Simulation summary

Calculations on Ba$_{3}$OTe$_{2}$ (Pnma, #62) with r²SCAN+rVV10 yield a ΔH$_{f}$ of -2.34 eV per atom.
With r²SCAN, we obtain for LiCaZnSiC$_{6}$ (P-3m1, #164) a ΔH$_{f}$ of -0.17 eV per atom.
Calculations on CsYSc$_{4}$Zr$_{2}$N$_{8}$ (P2$_{1}$/m, #11) with r²SCAN yield a ΔH$_{f}$ of -1.84 eV per atom.
Calculations on Zn2As2O7 (P21/c) with r²SCAN yield a ΔH$_{f}$ of -1.45 eV per atom.
Calculations on Ir$_{5}$PtBeZnAl$_{4}$ (Imm2, #44) with r²SCAN yield a ΔH$_{f}$ of -0.88 eV per atom.
With r²SCAN, we obtain for HfNTe (R-3m, #166) a ΔH$_{f}$ of -1.33 eV per atom.
Calculations on NaBaZrSbO$_{6}$ (P4$_{2}$/mmc, #131) with r²SCAN yield a ΔH$_{f}$ of -2.68 eV per atom.
With r²SCAN, we obtain for Nb$_{2}$S$_{3}$ (Pc, #7) a ΔH$_{f}$ of -1.28 eV per atom.
Calculations on Li2MgAl4Te8 (C2) with r²SCAN+rVV10 yield a ΔH$_{f}$ of -0.75 eV per atom.
With r²SCAN, we obtain for Rb$_{5}$Mn$_{2}$O$_{8}$(O$_{2}$)$_{2}$ (P2$_{1}$/m, #11) a ΔH$_{f}$ of -1.45 eV per atom.
With r²SCAN, we obtain for La$_{2}$Sb$_{2}$O$_{7}$Cl$_{2}$ (C2/m, #12) a ΔH$_{f}$ of -2.40 eV per atom.
Calculations on Mg3HgTe4 (P-43m) with HSEsol yield a ΔH$_{f}$ of -0.82 eV per atom.
Calculations on TiV$_{2}$Tc$_{2}$Co (Cmmm, #65) with r²SCAN yield a ΔH$_{f}$ of -0.38 eV per atom.
With r²SCAN, we obtain for Rb$_{6}$Al$_{3}$H$_{4}$F$_{11}$ (Pmm2, #25) a ΔH$_{f}$ of -2.65 eV per atom.
Calculations on Lu$_{2}$ReRu$_{3}$ (P6$_{3}$/mmc, #194) with r²SCAN yield a ΔH$_{f}$ of -0.37 eV per atom.
With r²SCANh, we obtain for Sr3Cd2As2Se2 (R-3m) a ΔH$_{f}$ of -1.52 eV per atom.
Calculations on W$_{4}$(N$_{2}$)(N$_{3}$Br)(N$_{3}$)$_{22}$ (P1, #1) with HSE06+D3 yield a ΔH$_{f}$ of 0.66 eV per atom.
Calculations on SrB5C2N2H3 (Pc) with HSE yield a ΔH$_{f}$ of -0.62 eV per atom.
With r²SCAN+rVV10, we obtain for Ge (Cmmm) a ΔH$_{f}$ of 0.09 eV per atom.
With r²SCAN+rVV10, we obtain for ordered Cs$_{0.5}$Rb$_{0.5}$ScO$_{2}$ (P4mm, #99) a ΔH$_{f}$ of -2.96 eV per atom.
Calculations on LuP2O2N3 (P21/c, no. 14) with r²SCAN yield a ΔH$_{f}$ of -1.85 eV per atom.
Calculations on Mg$_{3}$Nb$_{6}$O$_{11}$ (P-3m1, #164) with HSE yield a ΔH$_{f}$ of -2.56 eV per atom.
With r²SCAN, we obtain for LaY$_{2}$S$_{4}$ (Cmcm, #63) a ΔH$_{f}$ of -2.45 eV per atom.
With r²SCAN+U, we obtain for Ba$_{2}$CePtO$_{6}$ (Fm-3m, #225) a ΔH$_{f}$ of -2.71 eV per atom.
Calculations on Sr2Ge5N8 (Cc) with GGA-PBEsol yield a ΔH$_{f}$ of -0.48 eV per atom.
With r²SCAN, we obtain for Gd$_{2}$Pd$_{2}$O$_{7}$ (P2$_{1}$, #4) a ΔH$_{f}$ of -1.96 eV per atom.
With r²SCAN, we obtain for Ba$_{2}$IrPd (P-3m1, #164) a ΔH$_{f}$ of -0.33 eV per atom.
Calculations on CdZn$_{2}$GeAs$_{2}$S$_{2}$ (I-4m2, #119) with r²SCAN yield a ΔH$_{f}$ of -0.55 eV per atom.
With r²SCAN+rVV10, we obtain for CsTlBaPt2Ir4B7N7Te12 (P3) a ΔH$_{f}$ of -0.84 eV per atom.
Calculations on Sr$_{3}$Ca$_{4}$O$_{5}$(O$_{2}$)$_{2}$ (I4/mmm, #139) with r²SCAN yield a ΔH$_{f}$ of -2.73 eV per atom.
With r²SCANh, we obtain for CuFeS2 (I-42d) a ΔH$_{f}$ of -0.60 eV per atom. In experiments on it, the formation enthalpy is -190.4 kJ/mol (tetragonal, 298 K).
Calculations on Na$_{2}$Sr$_{3}$LaCuZn$_{4}$Si$_{5}$ (R3m, #160) with r²SCAN+rVV10 yield a ΔH$_{f}$ of -0.43 eV per atom.